Calculated properties

IrAl (Pm-3m), Rh on Al's site | RPBE on r²SCAN geometries (remark: not checked against measurements; may not be converged with the cell's size) | solution energy (against bulk Rh and bulk Al) 2.48 eV
amorphous In-Ga-Zn oxide (In:Ga:Zn = 2:1:1), O atom (neighbours Zn at 1.87 Å (which has 4 O), Ga at 1.95 Å (5 O), Zn at 2.07 Å (4 O), In at 2.28 Å (5 O); 2.17 Å from the defect) at an O vacancy (charge +2; the missing O was bonded to 1 In, 1 Ga and 2 Zn; nearest metals Zn at 1.9 Å, Ga at 2.0 Å, In at 2.0 Å, Zn at 2.7 Å and Zn at 3.7 Å), 1 eV broadening, energy scale calibrated to ZnO's measured peak | r²SCAN with a full core hole (remark: not checked against measurements; a learned potential made the glass; includes a lasting rearrangement of the glass) | peak cross-section of the O K-edge absorption (1st of 2 peaks) 1.21 Mb | peak cross-section of the O K-edge absorption (2nd of 2 peaks) 0.44 Mb
Ni3Si (Pm-3m), Ta migration by the vacancy mechanism, on Ni's site, paired with a vacancy of Ni | optB86b-vdW on r²SCAN geometries (remark: not checked against measurements) | solute-vacancy binding energy (positive if they attract) 0.28 eV
bilayer heterojunction with a PtSe₂ top layer and a polar CuGaP₂Se₆ bottom layer, √3×√3 on 1×1 cells, rotated by 30°, the polar layer strained to fit, as the polar layer's dipole switches from away from PtSe2 to toward it | optB86b-vdW (remark: not checked against measurements; sensitive to the choice of valence shells) | change in energy -1.18 meV/Å²
amorphous In-Ga-Zn oxide (In:Ga:Zn = 1:2:1), O atom (bonded to 1 Ga and 2 Zn; 3.65 Å from the defect) at an O vacancy holding one H (charge +1; as H on metal; the missing O was bonded to 1 In, 1 Ga and 1 Zn; nearest metals Ga at 1.8 Å, Zn at 2.3 Å, In at 2.6 Å, Ga at 3.2 Å and Zn at 3.3 Å) | LAK on r²SCAN geometries (remark: such values missed their lab check; a learned potential made the glass) | quadrupole coupling C_Q of ¹⁷O 4.76 MHz
α-cristobalite SiO2(101) with 4.9 single silanols per nm², reaction O-WF5* + BH3 → O-WHF4* + BH2F (ligand swap with a co-reactant; following O-H* + WF6 → O-WF5* + HF; the grafted W is bonded to one O of the surface), 1.63 nm² cell | rev-vdW-DF2//r²SCAN+rVV10 (remark: not checked against measurements; a higher saddle may lie on the way; a lower path may exist) | activation barrier (from the adsorbed state) 0.93 eV | transition-state energy (relative to the separated reactants) 0.07 eV | reverse barrier (from an intermediate) 0.46 eV | overall barrier (largest rise from any state to a later one, desorption included) 1.09 eV
anatase titanium dioxide (I4₁/amd, #141), erbium substituting for titanium | DFT-HSE06 | displacement of the Er atom from the lattice site (charge +1) 0.20 Å
4H-silicon carbide (P6₃mc, #186), carbon-fluorine pair (Cᵢ–Fᵢ), 4H polytype, charge -2, Cs symmetry | HSE06 at r²SCAN's lattice (remark: further local modes may be missing) | bond length C-C (at the defect) 1.439 Å | mean distance from F to 3 Si neighbours (for the defect's F) 1.917 Å
corundum (alumina), palladium substituting for aluminum, charge -1, spin 1, about C3 symmetry, nucleus: Al with 6 O at 1.89 to 1.95 Å, 2.68 Å from the atom with the most spin | PBEsol on HSE06 geometries (remark: the isotropic part lacks core polarization) | isotropic ²⁷Al hyperfine coupling a -3.52 MHz | axial ²⁷Al hyperfine coupling b (A∥ = a + 2b) 0.66 MHz
Si(111)-(2×2) with adatoms and rest atoms, originally bare, with an adsorbed HBr density of 7.8 nm⁻², reaction HBr(g) → HBr(surface, split or whole), 1.53 nm² cell | r²SCAN+rVV10 (remark: this method missed its lab check on metals; a rebuilt layer, which a real surface needn't reach) | mean reaction energy (from zero up to this coverage) -1.85 eV | mean reaction energy (from 5.9 per nm² up to this coverage) -0.46 eV
tetragonal HfSiO₄ (hafnium silicate) (I4₁/amd, #141), nitrogen-phosphorus pair (N_O–P_Si), charge 0, Cs symmetry, local vibrational mode: the 2nd highest of 2, in a phonon gap | DFT-r2SCAN (remark: its lab check passed, but had no case like this; may lie within the host's longitudinal optical band) | isotope shift of the harmonic wavenumber (¹⁵N in place of ¹⁴N at the defect's N) -5.4 cm-1
gaseous HI, name: hydrogen iodide | binary-encounter-Bethe (BEB) theory on G0W0 levels//ωB97X-D3(BJ) (remark: not checked against measurements) | total electron-impact ionization cross section at 100 eV 5.29 Å² | total electron-impact ionization cross section at 200 eV 3.81 Å² | total electron-impact ionization cross section at 500 eV 2.07 Å² | total electron-impact ionization cross section at 1000 eV 1.22 Å²
am-HfO₂ with a surface F concentration of 6.7 at./nm², C atom (bonded to 3 H and Ga; C-Ga 1.94 Å) of intact adsorbed GaMe3, coverage 0.84 per nm² | r²SCAN on r²SCAN+rVV10 geometries (remark: one small patch, and a learned potential made the glass; the surface is metastable, as it has a lower form) | Bader charge of C (ground state) -0.42 e | Bader charge of C (with the core hole, counting its charge) -1.22 e | adsorbate's gain of Bader electrons with the core hole (which overstates the charge transfer) 0.12
single Ir interstitial in low-density amorphous SiO₂, Fermi level at mid-gap | DD-PBE0 on r²SCAN geometries (remark: not checked against measurements; the glass is a bond-switching model) | most stable charge state 0.00 e
amorphous In-Zn oxide (In:Zn = 2:1), O atom (bonded to 4 In; 3.09 Å from the defect) at an O vacancy holding two H (charge +2; as one H on metal and a hydroxyl; the missing O was bonded to 4 In; nearest metals In at 2.1 Å, In at 2.3 Å, In at 2.3 Å, In at 2.7 Å and Zn at 3.7 Å) | DFT-r2SCAN (remark: such values missed their lab check; a learned potential made the glass) | quadrupole coupling C_Q of ¹⁷O 2.24 MHz | field-gradient asymmetry η 0.47
H diffusion along the Σ7 (0001) twist grain boundary in hcp Ru | DFT-r2SCAN (remark: this method missed its lab check) | energy of the substitutional H above the most stable state of H there 1.61 eV | energy of the interstitial H above the most stable state of H there 0.00 eV
second transition state in the aqueous cleavage of the Si-O bond of Si(OH)2F-OH by HF with H3PO4, 3 further explicit waters, etchant at 1 mol/L, its parts already together, associative path; at this point: H transfer | B3LYP-D4/C-PCM | Si-O distance (bond to the leaving group) 1.688 Å | magnitude of the imaginary frequency 540 cm-1
bare InAs (110) substrate, C atom (in C3H9Si; bonded to 3 H and Si; one of 3 alike) of the adsorbed product of the step SiMe3(NMe2) → SiMe3* + NMe2*, coverage 0.64 per nm² | r²SCAN on r²SCAN+rVV10 geometries (remark: the product may have lower forms) | Bader charge of C (ground state) -0.71 e | Bader charge of C (with the core hole, counting its charge) -1.41 e | adsorbate's gain of Bader electrons with the core hole (which overstates the charge transfer) 0.31 | range of the initial-state C 1s shifts over the like atoms (highest less lowest) 0.26 eV
single adatom of W on Ta(110) with one quarter of its top-layer sites taken by Ti | DFT-PBEsol (remark: the added element's arrangement is assumed) | distance to the nearest Ta atom (at the easiest hop's saddle) 2.41 Å | height above the clean surface's outermost atom (at the easiest hop's saddle) 1.79 Å | Bader charge (at the easiest hop's saddle) -0.56 e | magnitude of its Hirshfeld spin moment (at the easiest hop's saddle) 0.00 μB
Ge(111), with one Cl on each top Ge atom, after adsorbing 7.2 O per nm², 1.25 nm² cell | r²SCAN+rVV10 (remark: a rebuilt layer, which a real surface needn't reach) | number of broken back bonds in the cell 9
tetragonal ordered AlSb₀.₅As₀.₅ (P4̄m2, #115), iridium substituting for aluminum, an ordered alloy, with the pure elements as reservoirs | DFT-HSE06 (remark: a hybrid suits this metal reservoir poorly; not checked against measurements) | formation energy with Fermi level in mid gap 2.06 eV | most stable charge with Fermi level in mid gap 0.00 e | formation energy with Fermi level at valence band top (charge +1) 1.79 eV | formation energy with Fermi level at valence band top (charge 0) 2.06 eV | formation energy with Fermi level at valence band top (charge -1) 3.23 eV
reaction H2* → 2 H* on Si-terminated PtSi(011) (axes b < a < c) precovered with 11.4 F per nm², 1.58 nm² cell | r²SCAN+rVV10//rev-vdW-DF2 (remark: the same calculation in rev-vdW-DF2 missed its lab check on clean surfaces' barriers; the layer has a lower arrangement that the search missed; the surface itself rearranges; counts from the reactant's rearranged layer; the search may have missed a lower arrangement of the layer; may include a further rebuilding of the surface; the layer is metastable) | energy of the transition state relative to the gas-phase reactant 1.25 eV
S diffusion in the Rh bulk | DFT-PBEsol (remark: the same calculation in r2SCAN missed its lab check) | energy of the substitutional S above the most stable state of S there 0.00 eV | energy of the pair of substitutional S and a vacancy on Rh sites above the most stable state of S there 1.40 eV | energy of the S interstitial or interstitialcy above the most stable state of S there 1.03 eV
O-modified Al(111) (1.2 O nm⁻² added to the bare surface), recoil ejection of AlO from the surface, kick along the outward normal to the group AlO as a whole with ligands that it shared with its neighbours, which has 9 Al-Al and 2 O-Al bonds to the surface and whose Al lies 0.76 Å below the highest atom, 0.83 nm² cell at 0 K, one trajectory after a recoil of 11.1 eV | r²SCAN molecular dynamics | kinetic energy of the AlO along the normal (at 7.67 fs) 10.21 eV | kinetic energy of the AlO along the normal (at 15.41 fs) 8.68 eV | kinetic energy of the AlO along the normal (at 23.23 fs) 7.34 eV | kinetic energy of the AlO along the normal (at 32.59 fs) 6.16 eV | kinetic energy of the AlO along the normal (at 42.27 fs) 5.20 eV | kinetic energy of the AlO along the normal (at 53.71 fs) 4.17 eV